Task: estimate the PBEsol+D3 result for the (11-20) surface of CdZn3Te4 [R3m] (10.9 Å film).
Answer: ionisation energy 5.27 eV